Calculated properties

PET-MAD-S 1.6 (machine-learned potential) predicts that In2ZrF6 [C2/m] has a lowest optical phonon at the zone centre (negative if imaginary) of 35.81 cm⁻¹.
DFT-PBEsol gives tetragonal Co4Rh [I4/m] (-1% biaxial strain parallel to (001)) a lowest optical phonon at the zone centre (negative if imaginary) of 168.3 cm⁻¹.
DFT-PBEsol predicts that hexagonal SrCuAg [P-6m2] has a lowest optical phonon at the zone centre (negative if imaginary) of 94.35 cm⁻¹, a resistivity from phonons at 300 K (in the basal plane) of 7.262 μΩ cm, a resistivity from phonons at 300 K (along c) of 14.82 μΩ cm, an electron-phonon coupling constant λ of 0.227 and an electrons' mean free path at 300 K of 17.86 nm.
DFT-PBEsol predicts that InGa5N5Sb [P3m1] has a lowest optical phonon at the zone centre (negative if imaginary) of 21.85 cm⁻¹.
DFT-PBEsol gives rhombohedral NiAuIn2 [R3m] (at the lattice parameters of NiAuAg2) a lowest optical phonon at the zone centre (negative if imaginary) of 40.59 cm⁻¹.
DFT-r2SCAN gives tetragonal InGa2AlAs4 [I-42m] a lowest optical phonon at the zone centre (negative if imaginary) of 73.44 cm⁻¹.
DFT-r2SCAN gives trigonal silver fulminate (AgNCO) [R-3] a lowest optical phonon at the zone centre (negative if imaginary) of 19.56 cm⁻¹, a mean electronic relative permittivity of 3.527, a long-wavelength refractive index (mean over directions) of 1.878 and a birefringence (extraordinary less ordinary index) of 0.359.
DFT-PBEsol gives CaZnSi [C2/m] a lowest optical phonon at the zone centre (negative if imaginary) of 93.04 cm⁻¹, an electron-phonon coupling constant λ of 0.331 and an electrons' mean free path at 300 K of 8.942 nm.
DFT-PBEsol predicts that rhombohedral ZnAlSbTe [R3m] (+2% axial strain along [1-100] at fixed cross-section) has a lowest optical phonon at the zone centre (negative if imaginary) of 44.52 cm⁻¹.
DFT-PBEsol predicts that cubic BaSr3O4 [Pm-3m] has a lowest optical phonon at the zone centre (negative if imaginary) of 82.25 cm⁻¹.
DFT-r2SCAN predicts that rhombohedral VFeO3 [R3] (remark: doubtful) has a lowest optical phonon at the zone centre (negative if imaginary) of -283.4 cm⁻¹.
SevenNet-0 (machine-learned potential) predicts that rhombohedral MnCo4Ga3 [R-3m] (-3.6% biaxial strain parallel to (0001)) has a lowest optical phonon at the zone centre (negative if imaginary) of 124.8 cm⁻¹.
DFT-PBEsol predicts that MoIr [P-6m2] has a lowest optical phonon at the zone centre (negative if imaginary) of 162.3 cm⁻¹, a resistivity from phonons at 300 K (in the basal plane) of 9.549 μΩ cm, a resistivity from phonons at 300 K (along c) of 10.17 μΩ cm, an electron-phonon coupling constant λ of 0.475 and an electrons' mean free path at 300 K of 6.748 nm.
DFT-r2SCAN predicts that tetragonal Nb3CrMo4 [P4/mmm] has a lowest optical phonon at the zone centre (negative if imaginary) of 61.64 cm⁻¹.
DFT-PBEsol gives monoclinic Li2Ba2ZrS5 [C2/m] (+1% (001) biaxial strain, out-of-plane dimension fixed) a lowest optical phonon at the zone centre (negative if imaginary) of 23.87 cm⁻¹.
DFT-PBEsol gives cubic Mg7Sn [Fm-3m] a lowest optical phonon at the zone centre (negative if imaginary) of 90.49 cm⁻¹, an electron-phonon coupling constant λ of 0.409 and an electrons' mean free path at 300 K of 12.04 nm.
DFT-PBEsol predicts that gahnite (ZnAl2O4) (-0.5% biaxial strain parallel to (001)) has a lowest optical phonon at the zone centre (negative if imaginary) of 189.4 cm⁻¹, a mean lattice thermal conductivity at 300 K of 29.97 W/(m K), a lattice thermal conductivity across the c axis at 300 K of 29.85 W/(m K), a lattice thermal conductivity along the c axis at 300 K of 30.22 W/(m K) and a mean lattice thermal conductivity at 300 K with a single isotope of each element of 30.83 W/(m K). Experimentally, unstrained ZnAl2O4 (Fd-3m) has a thermal conductivity of 27.3 W/(m K) (ceramic, 97.0% dense, xenon flash).
DFT-PBEsol gives Zr2Ti2PbP [I4mm] a lowest optical phonon at the zone centre (negative if imaginary) of 98.84 cm⁻¹.
DFT-r2SCAN predicts that trigonal Pt3Au2Cu [P-3m1] has a lowest optical phonon at the zone centre (negative if imaginary) of 27.29 cm⁻¹.
DFT-r2SCAN gives monoclinic Zn2Y2Cu2As3P [Cm] a lowest optical phonon at the zone centre (negative if imaginary) of 67.74 cm⁻¹.
DFT-r2SCAN predicts that monoclinic Mg4BiAsN6 [Cm] (at the lattice parameters of Mg4BiSbN6) has a lowest optical phonon at the zone centre (negative if imaginary) of 134.1 cm⁻¹, a mean electronic relative permittivity of 5.649 and a long-wavelength refractive index (mean over directions) of 2.377.
DFT-HSE06 gives MgCd2Zn2S5 [Imm2] (+1% biaxial strain in the (001) plane, other dimensions held) a lowest optical phonon at the zone centre (negative if imaginary) of 48.72 cm⁻¹.
CHGNet 0.3.0 (machine-learned potential) predicts that cubic VPt3 [Pm-3m] (under uniaxial strain of -1.5% in the [001] direction) has a lowest optical phonon at the zone centre (negative if imaginary) of 50.06 cm⁻¹.
DFT-HSE06 predicts that rhombohedral RbCrS2 [R3m] has a lowest optical phonon at the zone centre (negative if imaginary) of 84.34 cm⁻¹.